Calculated properties

We ran r²SCAN+SOC on a neutral strontium self-interstitial (Sr_i) in SrAg3Se3 in R-3 (28 atoms per supercell) and found that its electronic DOS in a window of about ±0.4 eV centered on the Fermi energy is 0.453 states/eV per atom.